- diamond cubic Si (space group Fd-3m, #227), pair made of an Au substitutional and a Se substitutional (Au_{Si}–Se_{Si}), charge +1, spin 1, about C3v symmetry, nucleus: Au with 3 Si at 2.40 Å and 1 Se at 2.74 Å, part of the defect and with the most spin: PBEsol on HSE06 geometries (remark: the ground state is unsure) Voronoi atomic spin population ρ 0.314 electrons
- single interstitial Mo atom in a-Hf2Si2O5N2, q = +2, EF = Eg/2 above the VBM, average of the lowest-energy sites of all cells: r2SCAN+rVV10 on r2SCAN geometries (remark: not checked against measurements; a learned potential made the glass) solution energy relative to bulk Mo 1.91 eV, solution energy relative to a free Mo atom -4.08 eV
- Al2Ti (space group Cmmm), interstitial N next to a vacancy of Ti, with the a axis shorter than b: DFT (r2SCAN) (remark: not checked against measurements) relative formation energy of N (most stable site = 0) under extreme Al-rich conditions, at which a native defect forms at no energy cost 0.21 eV, relative formation energy of N (most stable site = 0) under extreme Ti-rich conditions, at which a native defect forms at no energy cost 1.75 eV, formation energy relative to the most stable N site, at the midpoint of the chemical potential range 0.98 eV
- fully NH-covered TiN(111), with NH on the N sites that continue the bulk lattice, O atom (in CO2; bonded to C, and to 3 Ti of the surface) of reacted CO2 (turned into CHNO2 (with NH from the slab, on Ti)), surface coverage 1.08 nm⁻²: RPBE ΔSCF on r2SCAN+rVV10 geometries (remark: its lab check passed, but had no case like this; an idealized termination; other products may be lower) O 1s binding energy (referenced to the Fermi level, calibrated to one measured line) 531.46 eV
- *AlH(CH3)2 decomposition to *AlH(CH3) + *CH3 over the Al-terminated (110) facet of Al3Ta already covered by 7.2 Br adatoms per nm², surface cell area 1.4 nm²: harmonic transition-state theory on rev-vdW-DF2 (remark: this method missed its lab check on clean surfaces' barriers; the layer has a lower arrangement that the search missed; the surface itself rearranges; counts from the reactant's rearranged layer; the top may be too high, as its layer is in a higher form than the reactant's; may include a further rebuilding of the surface; any barrier to entering the layer is left out) log10(sr) at 300 °C, with sr the reactive sticking coefficient without blocking by the layer -2.3
- hydroxylated α-Al2O3(0001), with 15.3 bridging OH per nm², band of the twist of CH2 bonded to two C (mixed with the wag of CH2 bonded to two C; C-C stretch of CH2 bonded to two C; the higher in wavenumber of 2 such; 2 modes per cell) at the reacting site after the step Ru(chd)(CO)3 → Ru(chd)(CO)2* + CO (chd = 1,3-cyclohexadiene), 1.4 nm² cell: rev-vdW-DF2 (remark: not checked against measurements; the product may have lower forms) IR band intensity per simulation cell (electric field along the surface normal) 1.4 km/mol
- a-InGaZnO4 (6.9 OH/nm²), band of the symmetric N-C stretch of CH2 bonded to C and N (mixed with the C-C stretch of CH3 bonded to C; rock of CH3 bonded to C; the higher in wavenumber of 2 such; one mode per cell) at the reacting site before the step O-H* + O-SiH2(NEt2)* → (O)2SiH2* + HNEt2 (earlier: SiH2(NEt2)2 binds at O-H and loses NEt2 as HNEt2), cell area 1.2 nm²: r2SCAN+rVV10 (remark: one small patch, and a learned potential made the glass) bond length averaged over the stretching bonds 1.472 Å, longitudinal interatomic force constant (Cartesian IFC) of the bond 17.3 eV/Å², relative weight of the specified vibration in the band 31 %
- diamond-cubic Ge (space group Fd-3m, #227), pair made of a Sb substitutional and interstitial H (Sb_{Ge}–H_{i}), 0 charge state, lattice parameters fixed at experimental values: DFT (r2SCAN) (remark: such values missed their lab check; one k-point can split like atoms by about 0.3 eV) initial-state Ge 2p BE shift vs. the perfect crystal (avg. of 3 atoms, 6.2 Å from defect center) -0.13 eV
- decomposition of Si2Cl6* to SiCl2SiCl3* + Cl* on Co/Si-terminated CoSi(100) preloaded with 6.8 Cl/nm², surface cell area 1.17 nm²: optB88-vdW//rev-vdW-DF2 (remark: the same calculation in rev-vdW-DF2 missed its lab check on clean surfaces' barriers) ETS − EIS, with the adsorbed reactant as initial state 2.44 eV, ETS − E(gas-phase reactant) 1.77 eV
- ZrBaO3 (space group Pm-3m, #221), (110) surface, cubic perovskite, 17.8 Å slab, stepped surface, 5.95 × 8.41 Å surface cell, Ba atom 0.97 Å below the outermost atom: DFT (r2SCAN) Bader charge 1.57 e, closest Ba-O contact 2.612 Å
- inward diffusion of H at the Si/Ti-terminated C54-TiSi2(131) surface, axes a < b < c, 1.4 H atoms/nm², from its most stable site on the surface to that up to 2.15 Å deep, no tunneling: BEEF-vdW + harmonic transition-state theory on rescaled rev-vdW-DF2 geometries and vibrations (remark: not checked against measurements) decimal logarithm of the rate constant k in reciprocal seconds at 200 °C 3.2, decimal logarithm of the rate constant k in reciprocal seconds at 300 °C 4.9, decimal logarithm of the rate constant k in reciprocal seconds at 400 °C 6.2
- ZrHfO4 (space group Pc, #7), pair made of a La-on-Hf substitution and a Mg-on-Hf substitution (La_{Hf}–Mg_{Hf}), ordered alloy, lowest-energy configuration for each charge state: hybrid DFT (HSE06) (remark: not checked against measurements) relaxation volume for q = -1, EF at the VBM 12.5 Å^3, V_rel (q = -1, EF = CBM) 10.8 Å^3, slope of defect formation energy vs. (001) biaxial tensile strain, charge state -1, Fermi level at VBM -150 meV/%, strain derivative of the defect formation energy under uniaxial tension along [100], charge state -1, Fermi level at the VBM 43 meV/%
- In dangling bond (backed by two P and one O) with Ge in place of the In near the interface of Al2O3 on In-terminated InP(001), distance into InP from interface 1: 0.4 Å (upper cation-terminated (001) face of InP, Al2O3 overlayer): HISS (remark: one site in one model; shallow levels aren't counted) q (E_VBM ≤ EF ≤ E_CBM, InP) 0.00 e
- non-crystalline In-Zn oxide of metal composition In:Zn = 5:1, O atom (neighbours In at 2.08 Å (which has 6 O), In at 2.17 Å (6 O), In at 2.28 Å (5 O), In at 2.29 Å (6 O)), defect-free, melt-quenched sample 7, broadened by 1 eV, energy scale aligned to the experimental peak of ZnO: r2SCAN with a full core hole (remark: such values missed their lab check; a learned potential made the glass) O K-edge XANES onset energy at σ = 0.25 Mb 531.74 eV, O K-edge absorption centroid position in the 528–548 eV window 538.09 eV, oxygen K-edge absorption peak energy (1st of 2 peaks) 533.4 eV, energy of the 2nd of 2 maxima in the oxygen K-edge X-ray absorption spectrum 537.2 eV
- wz-GaN:Li,Ta with 4.17% Li and 4.17% Ta as percentages of all cation sites, zero stress, one Ga44Li2Ta2N48 special quasirandom structure (SQS): DFT (r2SCAN) (remark: not checked against measurements) a lattice parameter 3.200 Å, cell length c 5.190 Å
- cubic Y2O3 (space group Ia-3), Al on Y's site next to N on O's site, charge -1, C1 symmetry, further mode above the host's phonon bands: the only one, largest on an O with 3 Y as neighbours: DFT (r2SCAN) ν_harm 637 1/cm
- 6-cation-layer unsupported (101) slab of anatase TiO2 (space group I41/amd), 1 Al_Ti and 1 H_i in a bare 2×1 cell of 39 Å², dopants in the first cation layer: PBEsol on r2SCAN+rVV10 geometries (remark: not checked against measurements) solution energy (taking up corundum and H2O and giving off rutile TiO2) -0.166 eV per Al, doping-induced change in the vacuum level difference (dopant-side surface minus opposite surface) -0.56 eV
- elementary step Rh(CH2CHCH2)(CO)2* → Rh(CO)2* + CH2CHCH2* on Rh(211) at an O precoverage of 7.5 nm⁻², surface cell area 1.07 nm²: harmonic transition-state theory on r2SCAN+rVV10//rev-vdW-DF2 (remark: the same calculation in rev-vdW-DF2 missed its lab check on clean surfaces' barriers; the layer rearranges into a higher form than its reference, and a lower one may exist; the slab's lower magnetic state isn't used; may be too fast, as any rise to the separated fragments isn't counted) base-10 logarithm of the forward reaction rate constant in s⁻¹ at 200 °C 9.1, base-10 logarithm of the forward reaction rate constant in s⁻¹ at 300 °C 9.9, base-10 logarithm of the forward reaction rate constant in s⁻¹ at 400 °C 10.4, log10(sr) at 300 °C, with sr the reactive sticking coefficient without blocking by the layer 0.0
- monoclinic (P21/c) ZrO2 with Mg on 6.25% of the cation sites and Ta on 12.5% of the cation sites, stress-free, one quasi-random Zr26Ta4Mg2O64 cell: HSE06 on r2SCAN+rVV10 geometries (remark: not checked against measurements) energy above the polar orthorhombic phase (Pca2_1) -71.9 meV per formula unit
- low quartz (SiO2), pair made of a C-on-Si substitution and a S-on-O substitution (C_{Si}–S_{O}), charge -1, spin 1/2, about C1 symmetry, nucleus: Si with 4 O at 1.61 to 1.63 Å, 2.62 Å from the atom with the most spin: hybrid DFT (HSE06) (remark: a lower, rearranged state exists; the isotropic part lacks core polarization) ²⁹Si principal hyperfine coupling constant (smallest in magnitude) -4.14 MHz, ²⁹Si hyperfine parameter A2 (principal values ordered by magnitude) -4.41 MHz, largest-magnitude principal value of the ²⁹Si hyperfine tensor -9.18 MHz
- non-crystalline Ga-Zn oxide of metal composition Ga:Zn = 1:5, O atom (neighbours Zn at 1.98 Å (which has 4 O), Zn at 2.00 Å (4 O), Zn at 2.03 Å (4 O), Zn at 2.04 Å (4 O)), sample 4, generated by quenching, no defect introduced: r2SCAN ΔSCF (remark: not checked against measurements; a learned potential made the glass) XPS chemical shift ΔEb of the O 1s level relative to its mean in the defect-free film 0.17 eV
- tetragonal (P42/nmc) ZrO2 with Ga on 12.5% of the cation sites and compensating vacancies on 3.12% of the O sites, clamped to the polar phase's (111) plane at 0% biaxial strain, in its own lowest orientation, one quasi-random Zr28Ga4O62 cell: DFT (PBEsol) (remark: not checked against measurements; the tetragonal cell is distorted, and is tetragonal only on average) shortest pseudocubic lattice parameter 5.061 Å, intermediate pseudocubic lattice constant 5.090 Å, length of the longest pseudocubic cell edge 5.175 Å
- non-crystalline In-Zn oxide of metal composition In:Zn = 1:2, In atom (bonded to 5 O; 2.45 Å from the defect) at an O vacancy holding one H (charge -1; as H on metal; the missing O was bonded to 3 In and 1 Zn; nearest metals In at 2.2 Å, In at 2.2 Å, Zn at 2.3 Å, In at 2.3 Å and In at 3.1 Å): HSE06 on r2SCAN geometries (remark: such values missed their lab check, which had only other elements; a learned potential made the glass; it may ionize in a larger cell; metals trap two of the electrons, and in HSE06 such forms are almost never as stable as charge +1) indium-115 quadrupolar coupling C_Q 212 MHz
- F-terminated monoclinic HfO2(001) (7.6 bridging F/nm²), surface Hf atom (bonded to 4 O and 2 F, and to F of the adsorbate; 1.5 Å below the adsorbate-free surface's top heavy atom) beside reacted NF3 (split into NO (with O from the slab, with no bond to the surface) and 3 × F (on Hf)), surface coverage 0.95 nm⁻²: r2SCAN+rVV10 (remark: one of several forms of this termination; the surface is metastable, as it has a lower form; other products may be lower) shortest Hf–O bond 1.99 Å, longest Hf–O bond 2.25 Å, shortest Hf–F bond 2.10 Å, longest Hf–F bond 2.15 Å, Hf–F bond length to the adsorbate 2.12 Å
- Al(CH3CH(CH2)CH3)2Cp/Ni2Al3(10-11) (Al-terminated): rev-vdW-DF2 (remark: an adsorbate's ring lies on the surface, and has nearly left its metal) shortest adsorbate-surface Al-Al bond length 2.69 Å, nearest-neighbour C_ads–Al_surf distance 2.07 Å, longest Al-C bond length in the adsorbate 2.36 Å, maximum C-C bond length within the adsorbate 1.57 Å
- one Zn atom on free-standing monolayer 1T-PtS2 with one S vacancy in the upper face, where it lands from below: r2SCAN+rVV10 (remark: this method missed its lab check) z − z_mid, with z_mid the mid-plane of the sheet -2.05 Å
- non-crystalline Ga-Zn oxide of metal composition Ga:Zn = 5:1, Ga atom (with a share of the trapped electrons; neighbours O at 1.88, 1.91 and 1.94 Å; nearest metal Ga at 2.76 Å; 1.49 Å from the defect) at an O vacancy with one H 2.4 Å away (charge -1; as H on metal; the missing O was bonded to 3 Ga; the metals nearest to the vacant site are Ga at 1.5 Å, Ga at 1.7 Å, Ga at 2.1 Å, Ga at 3.1 Å and Zn at 3.4 Å): DFT (r2SCAN) (remark: a learned potential made the glass; metals trap two of the electrons) change in atomic-sphere s occupancy Δns (same atom, with the defect minus without) 0.10
- gas-phase ligand-exchange reaction Rh(acac)(1,5-cod) + SiCl4 → Rh(1,5-cod)Cl + SiCl3OC(CH3)(CHC(CH3)(O)), acac: acetylacetonate, cod: 1,5-cyclooctadiene: PBE0-D3(BJ)//ωB97X-D3(BJ) (remark: not checked against measurements) enthalpy change of the reaction at 298 K 66.4 kJ mol⁻¹
- non-crystalline In-Zn oxide of metal composition In:Zn = 1:1, O atom (neighbours Zn at 2.02 Å (which has 5 O), In at 2.17 Å (5 O), In at 2.18 Å (5 O), Zn at 2.29 Å (4 O); 2.66 Å from the defect) at an O vacancy (charge 0; the missing O was bonded to 2 In and 2 Zn; nearest metals In at 1.7 Å, In at 2.0 Å, Zn at 2.1 Å, Zn at 2.5 Å and In at 3.6 Å), broadened by 1 eV, energy scale aligned to the experimental peak of ZnO: LAK with a full core hole on r2SCAN geometries (remark: such values missed their lab check; a learned potential made the glass) O K-edge XANES onset energy at σ = 0.25 Mb 531.15 eV, O K-edge absorption centroid position in the 528–548 eV window 538.08 eV, oxygen K-edge absorption peak energy (1st of 2 peaks) 532.5 eV, energy of the 2nd of 2 maxima in the oxygen K-edge X-ray absorption spectrum 537.3 eV
- amorphous In-Ga-Zn oxide (In:Ga:Zn = 1:2:1), Ga atom (bonded to 4 O; 2.24 Å from the defect) at interstitial H (charge -1; as a hydroxyl; nearest metals Zn at 2.2 Å, Ga at 2.2 Å, In at 2.7 Å, Zn at 2.8 Å and Ga at 3.1 Å): DFT (r2SCAN) (remark: not checked against measurements; a learned potential made the glass; metals trap two of the electrons, and in HSE06 such forms are almost never as stable as charge +1; without the cell's charged background, about 0.2 eV higher per unit of positive charge; with the core hole its sign may differ) initial-state Ga 1s binding energy relative to the average for gallium in the defect-free film 0.19 eV, defect-induced initial-state shift in the Ga 1s binding energy of the same atom -0.02 eV
- In-Ga-Zn oxide (amorphous, 4:1:1 metal atomic ratio), Zn atom (bonded to 4 O; 3.59 Å from the defect) at an O vacancy with one H 3.7 Å away (charge -1; as H on metal; the missing O was bonded to 4 In; the metals nearest to the vacant site are Ga at 1.7 Å, In at 1.7 Å, In at 1.8 Å, In at 3.2 Å and Zn at 3.6 Å): DFT (r2SCAN) (remark: such values missed their lab check; a learned potential made the glass; it may ionize in a larger cell; metals trap two of the electrons, and in HSE06 such forms are almost never as stable as charge +1) ⁶⁷Zn quadrupole coupling constant (C_Q) -36.1 MHz, quadrupolar asymmetry parameter ηQ 0.86
- (In, F) co-doped rutile TiO2 with 1 In replacing Ti and 1 F replacing O in 16 formula units, space group Cm, lowest-energy configuration sampled, fully relaxed at zero pressure: HSE06 on r2SCAN+rVV10 geometries (remark: not checked against measurements) computed bandgap 3.50 eV